Calculated properties

DFT-PBE gives YInGa₂O₆ [Cm] an E_form of -2.12 eV atom⁻¹.
DFT-PBE gives PdNi₃Ge₂Si₂ [Pm] an E_form of -0.37 eV atom⁻¹.
MACE-MPA-0+D3(BJ) (machine-learned potential) predicts that BiSb3SeTe5 [Cm] has an E_form of -0.15 eV atom⁻¹.
revPBE predicts that Pt7FeNi8 [Fmmm] (remark: doubtful: it includes the strain energy of another functional's geometry) has an E_form of -0.12 eV atom⁻¹.
PBE+D3(BJ) predicts that Rb₂Ag₂SiGeO₆ [C2] (remark: doubtful: it includes the strain energy of another functional's geometry) has an E_form of -1.49 eV atom⁻¹.
DFT-PBEsol predicts that AgAuSn₆Bi₂ [C2] has an E_form of -0.04 eV atom⁻¹.
LAK gives Cd₄SnSiO₈ [C2/m] (remark: doubtful: it includes the strain energy of another functional's geometry) an E_form of -1.75 eV atom⁻¹.
PET-OMat-S (machine-learned potential) gives CuAl2-type Ta₂Ni an E_form of -0.24 eV atom⁻¹.
revTPSS predicts that Zr₂NO [R3̄m] (remark: doubtful: it includes the strain energy of another functional's geometry) has an E_form of -2.20 eV atom⁻¹.
MACE-MPA-0 (machine-learned potential) predicts that KLiTa₂O₆ [R32] has an E_form of -2.78 eV atom⁻¹.
DFT-PBE predicts that MnAs₂O₆ [P3̄1m] has an E_form of -1.28 eV atom⁻¹.
DFT-PBEsol gives SbNbC₂ [P6₃mc] (remark: doubtful: it relaxed to a cell whose proportions differ from the given one's by over 8%) an E_form of 0.80 eV atom⁻¹.
PET-MAD-S 1.6 (machine-learned potential) gives ZrSnS₄ [P3̄m1] (remark: doubtful: it includes the strain energy of another functional's geometry) an E_form of -1.17 eV atom⁻¹.
DFT-PBEsol predicts that α-copper indium diselenide (remark: doubtful: it includes the strain energy of another functional's geometry) has an E_form of -0.37 eV atom⁻¹. When CuInSe2 (I-42d) is measured, the formation enthalpy is -200 kJ/mol.
PBE+U gives EuPtCl₄ [Pbcn] an E_form of -1.81 eV atom⁻¹.
PET-OMat-S (machine-learned potential) gives InBNP [P6̄m2] (remark: doubtful: it includes the strain energy of another functional's geometry) an E_form of 1.91 eV atom⁻¹.
PBE+D3(BJ) predicts that Ga₂SeS [R3m] has an E_form of -0.64 eV atom⁻¹.
DFT-PBEsol gives cubic SrTiO3 [Pm-3m] (remark: doubtful: it includes the strain energy of another functional's geometry) an E_form of -3.23 eV atom⁻¹. In experiments on it, the formation enthalpy is -1672.4 kJ/mol (298 K).
DFT-r2SCAN predicts that NbTa2C3 [P-3m1] has an E_form of -0.72 eV atom⁻¹.
DFT-r2SCAN predicts that BST50 (BaSrTi₂O₆) [Amm2] (remark: doubtful: it includes the strain energy of another functional's geometry) has an E_form of -3.47 eV atom⁻¹.
DFT-PBE gives ZnCuSn₂O₆ [Cm] an E_form of -1.29 eV atom⁻¹.
r2SCAN+SOC gives TaNbP2 [Cm] an E_form of -1.06 eV atom⁻¹.
DFT-PBEsol predicts that CdIn₂SnO₆ [P6̄m2] (remark: doubtful: it includes the strain energy of another functional's geometry) has an E_form of -1.35 eV atom⁻¹.
r2SCAN+SOC predicts that Hg2PbSnS4 [Cmmm] (remark: doubtful: it includes the strain energy of another functional's geometry) has an E_form of -0.29 eV atom⁻¹.
DFT-PBE predicts that Sr2Ag2CTe [P-6m2] has an E_form of 0.02 eV atom⁻¹.
DFT-PBE gives Sb₂GaP₃ [P6̄m2] an E_form of 0.21 eV atom⁻¹.
PBEsol+D3(BJ) gives TlGa₂As₃ [I4̄m2] (remark: doubtful: it includes the strain energy of another functional's geometry) an E_form of -0.06 eV atom⁻¹.
DFT-PBE gives Ni₆CdAlC₂ [P4/mmm] an E_form of -0.14 eV atom⁻¹.
DFT-PBE gives Ga₂Hf₃C₄P [R3m] (remark: doubtful: it includes the strain energy of another functional's geometry) an E_form of -0.18 eV atom⁻¹.
r2SCAN+rVV10 gives HfSiC₂ [P6₃mc] an E_form of -0.16 eV atom⁻¹.
DFT-PBEsol gives MgPtAs₂ [R3m] (remark: doubtful: it includes the strain energy of another functional's geometry) an E_form of -0.02 eV atom⁻¹.
PBE+D3(BJ) predicts that Li₃AgAuF₅ [Imm2] has an E_form of -2.01 eV atom⁻¹.